First-principles data

| Formula | Space group | System | Theory | Remark | Result |
|---|---|---|---|---|---|
| monoclinic Ga2O3 | - | Mn_Ga center, charge -1, spin 5/2, on the Ga site with 6 O at a mean 2.00 Å, about Cs symmetry, nucleus: O with 3 Ga at 1.84 to 2.03 Å and 1 Mn at 2.25 Å, 2.25 Å from the atom with the most spin, mean of 3 alike | hybrid DFT (HSE06) | - | isotropic ¹⁷O hyperfine constant A_iso -7.86 MHz; ¹⁷O dipolar hyperfine coupling T (A∥ = a_iso + 2T) -1.29 MHz; nuclear quadrupole coupling constant of ¹⁷O 3.74 MHz; asymmetry parameter η 0.85; atomic spin population (Voronoi partitioning) 0.044 electrons; atomic s spin population ρ_s (PAW sphere) 0.004 electrons |
| amorphous indium gallium oxide with an atomic In:Ga ratio of 1:1 | - | In atom (neighbours O at 1.99, 2.05 and 2.19 Å; H at 1.76 Å; nearest metal In at 3.21 Å; 1.76 Å from the defect) at an O vacancy holding one H (charge +1; as H on metal; the missing O was bonded to 3 In and 1 Ga; nearest metals In at 2.5 Å, In at 2.5 Å, In at 2.7 Å, Ga at 2.7 Å and In at 3.0 Å) | DFT (r2SCAN) | not checked against measurements; a learned potential made the glass; includes a lasting rearrangement of the glass; without the cell's charged background, about 0.2 eV higher per unit of positive charge; with the core hole its sign may differ | In 1s binding energy shift in the initial-state approximation, relative to the In mean in the pristine film 0.55 eV; initial-state In 1s core-level binding energy shift relative to the same atom in the defect-free structure 0.50 eV |
| Ti(NMe2)4 adsorbed on bare Cu2O(111) | - | undissociated, 0.81 molecules/nm² | ωB97M-V//r²SCAN+rVV10 | not checked against measurements; partly dissociated, with a bond stretched by over 18% | adsorption energy E_ads (negative = exothermic) -3.60 eV |
| Cl_O in amorphous In-Zn oxide (In:Zn = 1:2) | - | O position with first-shell Zn at 1.96, 2.03 Å and In at 2.06, 2.46 Å in the undefected host, E_F at the CB minimum, (1/2)Cl2 and (1/2)O2 as energy references | DFT (r2SCAN) | a learned potential made the glass; not checked against measurements; one site in one model; includes a lasting rearrangement of the glass | formation energy in charge state +1 0.63 eV |
| AlN | - | Os_Al center, charge +2, spin 1/2, about Cs symmetry, nucleus: Al with 4 N at 1.85 to 1.98 Å, 2.99 Å from the atom with the most spin, mean of 2 alike | DD-PBE0 on HSE06 geometries | the isotropic part lacks core polarization | ²⁷Al Fermi contact coupling A_iso 21.0 MHz; axial part b of the aluminum-27 hyperfine interaction (A∥ = A_iso + 2b) 2.52 MHz |
| hydroxylated (001) surface of anatase TiO2 with 4.7 terminal OH groups per nm² | - | surface O atom (bonded to Ti, and to Ti of the adsorbate; 0.1 Å below the adsorbate-free surface's top heavy atom; one of 2 alike) beside the adsorbed product of the step (O)2Ti(OiPr)2* + H2O → (O)2Ti(OH)(OiPr)* + iPrOH (earlier: Ti(OiPr)4 binds at O-H and loses OiPr as iPrOH, then the grafted group loses OiPr as iPrOH to another O-H), at a coverage of 0.78/nm² | r²SCAN+rVV10 | the real surface's full reconstruction is left out; the product may have lower forms | interatomic distance between bonded O and Ti atoms 1.78 Å; surface–adsorbate O–Ti bond length 1.80 Å |
| SiOₓ (amorphous, x = 1.5, cell formula Si44O66) | - | one triplet O2 molecule, at one cell's bottleneck, in a ring of 7 Si and 5 O atoms, centred 1.99 Å from the nearest atom of the undisturbed glass, closest contact O to O 2.43 Å, at the transition state | r²SCAN+rVV10 | the glass is a bond-switching model; the search can miss sites where the gas takes an electron or reacts | sum of the net Bader charges of the molecule's atoms -0.06 e; retained fraction of the free molecule's spin moment, m/m_free 0.97; guest molecule bond length 1.228 Å; maximum atomic displacement of the glass 0.46 Å; ΔE_strain of the amorphous host 0.43 eV |
| initially clean Rh(111) after adsorption of 1.3 N atoms per nm² | - | reaction 1/2 N2(g) → N(surface), 0.75 nm² supercell | rev-vdW-DF2//r²SCAN+rVV10 | r2SCAN+rVV10 missed its lab check; its electronic state is in doubt; r2SCAN+rVV10's magnetism here may be an artefact | integral reaction energy at this coverage, averaged from zero coverage -0.49 eV |
| initially clean m-ZrO2(001) after O → 2 F exchange at 0.9 O/nm² (rearranged structure) | - | 1.07 nm² supercell | r²SCAN+rVV10 | a rebuilt layer, which a real surface needn't reach; from a provisional projection | back-bond strength as mean ICOHP before modification, Zr–O bonds that stay intact at surface Zr bonding to 1 added F -4.54 eV; final-state average ICOHP of the unbroken back bonds to O of surface Zr atoms having 1 added F neighbours -4.57 eV |
| zincblende gallium(III) phosphide | - | substitutional Tc on the Ga site, charge -1, spin 1/2, about C3v symmetry, nucleus: P with 1 Tc at 2.29 Å and 3 Ga at 2.34 to 2.37 Å, 2.29 Å from the atom with the most spin, mean of 3 alike | DD-PBE0 on HSE06 geometries | the isotropic part lacks core polarization | A_iso(³¹P) -31.4 MHz; dipolar ³¹P hyperfine coupling T (A∥ = A_iso + 2T) 0.47 MHz |
| gaseous MnCp(CO)2(N2) | - | name: dicarbonyl(cyclopentadienyl)(dinitrogen)manganese | G0W0@ωB97X-D3(BJ)//ωB97X-D3(BJ) | not checked against measurements | E_B of occupied level 7 (numbered from the HOMO, degenerate levels grouped) 13.8 eV; E_B of occupied level 8 (numbered from the HOMO, degenerate levels grouped) 14.3 eV; E_B of occupied level 9 (numbered from the HOMO, degenerate levels grouped) 14.3 eV; E_B of occupied level 10 (numbered from the HOMO, degenerate levels grouped) 15.0 eV; E_B of occupied level 11 (numbered from the HOMO, degenerate levels grouped) 15.4 eV; E_B of occupied level 12 (numbered from the HOMO, degenerate levels grouped) 15.8 eV |
| HfZrO4 | Pc | H_i-Y_Hf, ordered alloy, lowest-energy configuration for each charge state | DD-r²SCAN | the supercell may bias an open shell's anisotropy; not checked against measurements | linear strain dependence of the formation energy under in-plane biaxial tension on (001), defect charge +1, Fermi level pinned at the valence band edge -161 meV/%; strain sensitivity of the charged-state formation energy at the VBM, q = +1, uniaxial tensile stress along [100], signed per unit tensile strain -45 meV/% |